First-principles data

Compound  Case  Functional  Remark  Result
fluorine interstitial solute in the (103)[010] symmetric tilt grain boundary of MoSi2 with the C11b structure  0.99 nm² per solute atom  DFT-r2SCAN  not checked against measurements  Rice-Wang change in work of separation per solute atom, solute at its most stable site on either fracture surface (negative if embrittling) -4.70 eV; ΔW_sep (solute at its lowest-energy fracture-surface site) -0.76 J m⁻²; E_seg^FS (interstitial in bulk MoSi2 → lowest-energy site on either fracture surface, negative = bound) -6.32 eV
Si at the coincidence-site interface formed by Ru(0001) and low (α) quartz SiO2(0001) with O termination  Γ = 1/0.82 atoms/nm², 13:4 interface supercell, twisted by 13.9°, SiO2 lattice strained -0.9% and -0.9%  RPBE  the same calculation in r2SCAN missed its lab check; an idealized interface, with no sites tried inside the SiO2; a lower, rearranged form isn't counted; the fracture surfaces are metastable; the bare oxygen-rich face may have a lower form  Rice-Wang embrittlement energy per solute atom, signed negative for embrittlers and positive for cohesion enhancers, solute ending up on the Ru fracture surface 0.49 eV
interstitial O at the coincidence interface of RhAl(110) with O-terminated α-quartz SiO2(0001)  Γ = 1/1.25 atoms/nm², 10:6 interface supercell, twisted by 0°, SiO2 lattice strained 0.9% and -1.1%  RPBE  the same calculation in r2SCAN missed its lab check; an idealized interface, with no sites tried inside the SiO2; the partner has distorted; the conductor would break within itself first; the fracture surfaces are metastable; the bare oxygen-rich face may have a lower form  Rice-Wang ΔW_sep per solute, solute retained on the cleaved RhAl surface (< 0 embrittling) -1.17 eV
Al at the fcc Ir Σ9 (221)[1-10] symmetric tilt GB  0.89 nm² per solute atom  RPBE  only its sign in r2SCAN was checked against measurements  Rice-Wang change in work of separation per solute atom, solute at its most stable site on either fracture surface (negative if embrittling) -0.51 eV
Nb at the coincidence interface of Mo(110) with O-terminated α-quartz SiO2(0001)  one solute atom per 1.19 nm², matched at 17:6 surface cells, rotated by 4.7°, SiO2 strained by -0.9% and -4.3%  DFT-r2SCAN  this method missed its lab check; an idealized interface, with no sites tried inside the SiO2; the partner has distorted; the conductor would break within itself first; the fracture surfaces are metastable; the bare oxygen-rich face may have a lower form  Rice-Wang embrittlement energy per solute atom, signed negative for embrittlers and positive for cohesion enhancers, solute ending up on the Mo fracture surface 0.52 eV; ΔW_sep (solute on the Mo fracture surface) 0.07 J m⁻²
interstitial C at the coincidence interface of Pnma NiSi(010) with two sheets of graphene  1 solute per 1.13 nm², 4:21 surface-cell coincidence, twist 12.6°, graphene strain 2.4% and 1%  r2SCAN+rVV10  the same calculation in r2SCAN missed its lab check; an idealized interface, with no sites tried inside the graphene  W_sep(with solute) − W_sep(clean) per solute atom (Rice-Wang, solute on the graphene fracture surface) 5.88 eV; change in the work of separation per area (solute on the graphene fracture surface) 0.83 J/m²
C segregated to the coincidence interface between Ru(0001) and N-terminated TaN(0001) in the WC structure  Γ = 1/1.01 atoms/nm², 16:13 interface supercell, twisted by 13.9°, TaN lattice strained 2.2% and 2.2%  RPBE  the same calculation in r2SCAN missed its lab check; an idealized interface, with no sites tried inside the TaN; the fracture surfaces are metastable  Rice-Wang ΔW_sep per solute, solute retained on the cleaved TaN surface (< 0 embrittling) 0.43 eV
atom of antimony in place of silicon at the coincidence boundary between Si-terminated (111) CoSi2 and N-terminated (0001) TaN of the WC structure type  Γ = 1/0.86 atoms/nm², 7:12 interface supercell, twisted by 10.9°, TaN lattice strained -2.2% and -2.2%  DFT-r2SCAN  this method missed its lab check; an idealized interface, with no sites tried inside the TaN; a lower structure may exist; the clean interface may be only metastable; the conductor would break within itself first; the fracture surfaces are metastable  Rice-Wang ΔW_sep per solute, solute retained on the cleaved TaN surface (< 0 embrittling) -0.55 eV; solute effect on work of separation, ΔW_sep per unit area, solute on the TaN cleavage surface -0.10 J m⁻²